Computed values

Al₇N₂As₅ [Cm], Cd replacing Al (site 4 of 4), 1 in 14
functional: Hartree-Fock
remark: doubtful
net spin moment of the cell: 0.000 μB
largest spin moment on one atom: 0.000 μB

chalcopyrite silver indium sulfide [I4̄2d], Se replacing Ag, 1 in 8
functional: DFT-r2SCAN
net spin moment of the cell: 1 μB
largest spin moment on one atom: 0.412 μB

In₅Ga₃Se₅S₃ [P3m1], Hg replacing Ga (site 2 of 3), 16.7% Hg
functional: rVV10
remark: doubtful
net spin moment of the cell: 0.144 μB
largest spin moment on one atom: 0.066 μB

Mo₂STe₃ [P6̄m2], neutral antisite Mo on the Te sublattice (site 3 of 3), 36-atom cell
functional: vdW-DF2
remark: doubtful: the moment doesn't fit the electron count, so bands are partly filled on this k-mesh
net spin moment of the cell: 1.127 μB
largest spin moment on one atom: 0.596 μB

Rb₂CdNiF₆ [Fm3̄m], neutral F monovacancy, 30-atom cell
functional: PBEsol+U
remark: not the ground state
net spin moment of the cell: 5.001 μB
largest spin moment on one atom: 1.769 μB

rocksaline MgMoN₂, Au replacing Mg, 1 in 8
functional: DFT-PBEsol
remark: doubtful
net spin moment of the cell: 0.390 μB
largest spin moment on one atom: 0.119 μB

TlSbO3 [R-3], F substituting for O, 1 in 18
functional: DFT-PBEsol
net spin moment of the cell: 1 μB
largest spin moment on one atom: 0.145 μB

MnC₆N₆H₈O₂ [C2/m], neutral O monovacancy, 46-atom cell
functional: DFT-r2SCAN
net spin moment of the cell: 10 μB
largest spin moment on one atom: 4.370 μB

palladium selenite, neutral Pd monovacancy in a sheet, 40-atom cell
functional: r2SCAN+rVV10
net spin moment of the cell: 0.000 μB
largest spin moment on one atom: 0.331 μB

Si₂S₃Se [Cm], Cl replacing S (site 2 of 3), 1 in 24
functional: r2SCAN+D3(BJ)
net spin moment of the cell: 1 μB
largest spin moment on one atom: 0.151 μB

Cs₂IrOCl₅ [Cmcm], neutral Cl self-interstitial, 36-atom cell
functional: DFT-r2SCAN
net spin moment of the cell: 7 μB
largest spin moment on one atom: 0.880 μB

monoclinic indium vanadate [C2/m], Au replacing In (site 1 of 2), 1 in 4
functional: mTASK
net spin moment of the cell: 2 μB
largest spin moment on one atom: 0.925 μB

CaSiN2 [I-42d], neutral Si vacancy, 64-atom cell
functional: DFT-r2SCAN
net spin moment of the cell: 4 μB
largest spin moment on one atom: 0.585 μB

rhombohedral Ba₂BiTaO₆, Rb replacing Ba, 1 in 6
functional: DFT-PBEsol
remark: doubtful
net spin moment of the cell: 0.299 μB
largest spin moment on one atom: 0.021 μB

alpha-PbO2-type germania [Pbcn], Au replacing Ge, 1 in 16
functional: DFT (LDA)
net spin moment of the cell: 1 μB
largest spin moment on one atom: 0.396 μB

Ba3Mn2CoO9 [R3m], neutral Ba vacancy (site 1 of 3), 30-atom cell
functional: DFT-r2SCAN
net spin moment of the cell: 3.999 μB
largest spin moment on one atom: 2.556 μB